Calculated properties

r²SCAN on r²SCAN+rVV10 geometries run on H/Si(100)-(2×1) (1 ML, one H per dimer atom), reacted GaMe3 (split into C2H6Ga (on Si) and CH3 (on Si)), θ = 0.85 nm⁻² (remark: other products may be lower) finished: adsorbate-induced vacuum level shift relative to the adsorbate-free surface = -0.37 eV